First-principles data

revTPSS gives K4Si23 in Pm-3n a formation energy of -0.05 eV per atom.

r2SCAN+rVV10 gives Gd2O3 in Ia-3 a formation energy of -3.77 eV per atom. In experiments on it, the formation enthalpy is -434 kcal/mol.